Calculated properties

Within MACE-MPA-0 (machine-learned potential), rhombohedral Cr3N2 (No. 166) (-1.6% [1-100] uniaxial strain) is found to have a strain energy per atom of 1.993 meV/atom and a uniaxial stress σ (positive in tension) of -4.628 GPa.
Within HSE, hexagonal MoN4Ti3 (No. 187) is found to have a computed bandgap of 0.0 eV.
Within HSE, tetragonal AgGa2Sc (No. 123) is found to have a computed bandgap of 0.0 eV.
Within HSE, hexagonal BaLi2Ni3 (No. 191) (using the BaNi3Zn2 cell parameters) is found to have a magnetic moment per atom of 0.1 μ_B/atom.
Within LDA, tetragonal CuTi4Zn (No. 123) (remark: doubtful: it includes the strain energy of another functional's geometry) is found to have a formation energy from the elements of -0.1 eV atom⁻¹.
Within TASK, rhombohedral LiNbO6Se (No. 146) is found to have an electron effective mass m* of 0.66 m₀.
Within GGA-PBEsol, orthorhombic CoZnZr (No. 63) (+0.8% [001] uniaxial strain) is found to have a density of electronic states g(E) within roughly 0.2 eV on either side of the Fermi level of 0.589 states/eV per atom, a strain energy per atom of 0.511 meV/atom and a uniaxial stress σ (positive in tension) of 1.282 GPa.
tetragonal AgAlHg2Te4 (No. 121) was studied in r2SCAN+rVV10, where its computed min. direct gap equals 0.524 eV.
tetragonal GaScSr (No. 129) was studied in r²SCAN, where its lattice constant a equals 4.880 angstrom, its lattice constant c equals 7.225 angstrom, its calculated density equals 3.905 g/cm³, its average distance from each atom to its closest neighbor equals 2.949 angstrom and its average distance from Ga to its 4 nearest neighbors equals 2.810 angstrom.
InBi2O4Br (P4/mmm) was studied in HSE, where its computed min. direct gap equals 3.131 eV.
Within DD-RSH-CAM, monoclinic SeTe7W4 (No. 8) is found to have a computed min. direct gap of 1.206 eV.
Within r²SCAN, cubic F6RbTa (No. 225) is found to have a lattice constant a of 9.438 angstrom, a calculated density of 3.005 g/cm³, an average distance from each atom to its closest neighbor of 2.020 angstrom, a shortest F–neighbor distance in the first coordination shell of 1.907 angstrom and a first-shell F bond distance (max.) of 1.907 angstrom.
Sc4S (R-3m) (at 1 GPa) was studied in HSE, where its wavenumber of the lowest-lying optical phonon at the Brillouin zone centre (negative if imaginary) equals 86.31 cm^-1.
Within r2SCAN+D3(BJ)-ATM, Cu2TlAlOSe3 (P1) is found to have a formation energy from the elements of -0.7 eV atom⁻¹.
monoclinic Ca5S3SeTe (No. 8) (using the Sr5SeS3Te cell parameters) was studied in RS-DDH, where its computed bandgap equals 3.7 eV.
Within HSE, orthorhombic Be4TiZr (No. 71) (under biaxial strain of -1% in the (001) plane) (remark: without LO-TO splitting) is found to have a top zone-centre optical mode of 629 cm^-1.
orthorhombic Be2HgS2Se2Zn (No. 35) was studied in HISS, where its hole effective mass (harmonic mean over directions) equals 0.384 m₀, its VRH shear modulus G equals 37.92 GPa, its VRH-averaged elastic modulus E equals 97.99 GPa, its Γ-point frequency of the computational cell's topmost phonon branch equals 531.2 cm^-1, its formation energy referenced to the Cmm2 phases of HgZn3S2Se2 and HgBe3S2Se2 equals 3.213 meV/atom and its Poisson's ratio (Hill) equals 0.292.
Within r²SCAN, monoclinic PbSn2Ta9 (No. 12) is found to have a wavenumber of the lowest-lying optical phonon at the Brillouin zone centre (negative if imaginary) of 15.57 cm^-1.
Within r²SCAN, tetragonal AgAlMg2S4 (No. 121) (remark: without LO-TO splitting) is found to have a top zone-centre optical mode of 438 cm^-1.
monoclinic GeTe2 (No. 14) (pressure: 1.5 GPa) was studied in rVV10, where its density of electronic states g(E) within roughly 0.4 eV on either side of the Fermi level equals 0.367 states/eV per atom.
orthorhombic CsHIRb3Te (No. 44) was studied in GGA-PBEsol, where its formation energy from the elements equals -0.9 eV atom⁻¹.
Within PET-MAD-S 1.6+D3(BJ) (machine-learned potential), orthorhombic S3Ti (No. 63) (under biaxial strain of -0.75% in the (010) plane) is found to have a wavenumber of the lowest-lying optical phonon at the Brillouin zone centre (negative if imaginary) of 70.14 cm^-1.
Within optB86b-vdW, tetragonal HfMg2Zn3 (No. 123) (remark: doubtful: it includes the strain energy of another functional's geometry) is found to have a formation energy from the elements of -0.1 eV atom⁻¹.
Within LDA, cubic Ca3O4Sr (No. 221) is found to have a computed bandgap of 3.2 eV.